| compound | case | theory | remark | result |
|---|---|---|---|---|
| amorphous HfO2 surface with OH at an areal density of 6.7 nm⁻² | C atom (bonded to 2 N, and to Hf of the surface) of intact adsorbed 1,3-dimethylimidazol-2-ylidene, adsorbate coverage of 0.84 per nm² | HSE06 ΔSCF on r²SCAN+rVV10 geometries | not checked against measurements; one small patch, and a learned potential made the glass | core-level C 1s binding-energy shift (relative to C bonded to 2 N in gaseous IMe) 0.22 eV |
| p(2×2) asymmetric-dimer reconstruction of clean Si(100) | C atom (bonded to O and 2 C, and to Si of the surface) of intact adsorbed acetylacetone (enol), adsorbate coverage of 0.85 per nm² | PBEsol ΔSCF on r²SCAN+rVV10 geometries | not checked against measurements; at best metastable, as a reacted form is lower | C 1s core-level binding energy shift ΔE_B referenced to C bonded to O and 2 C in the free Hacac molecule (1.31, 1.38 and 1.49 Å from its heavy neighbors) -2.16 eV |
| α-cristobalite SiO2(101) slab with single (Q3) silanols at a coverage of 4.9 nm⁻² | C atom (in C12H34HfN4; bonded to 2 H, N and C; one of 4 alike) of reacted Hf(NEtMe)4 (turned into C12H34HfN4 (with H2 from the slab, on O)), adsorbate coverage of 0.61 per nm² | HSE06 ΔSCF on r²SCAN+rVV10 geometries | not checked against measurements; other products may be lower | C 1s chemical shift referenced to the carbon atom bonded to 2 H, N and C in the free tetrakis(ethylmethylamido)hafnium molecule 1.07 eV |
| O(2×1)/Mo(110) with threefold-hollow adsorption at θ_O = 0.5 | C atom (bonded to 2 H, O and C) of intact adsorbed EtOH, adsorbate coverage of 0.89 per nm² | PBEsol ΔSCF on r²SCAN+rVV10 geometries | not checked against measurements | core-level C 1s binding-energy shift (relative to C bonded to 2 H, O and C in gaseous EtOH, after adding the adsorbate-free surface's work function) -0.48 eV |